* CsTeF6 (R-3m): r²SCAN electron mass (in the ab plane) 8.1 m_e, electron mass (along c) 4.3 m_e
* orthorhombic Pd$_{6}$Fe$_{2}$Ge (Fmmm, orthorhombic): r2SCAN + spin-orbit coupling orbital moments (spins along b, Fe) 0.058 μB, orbital moments (spins along a, Fe) 0.038 μB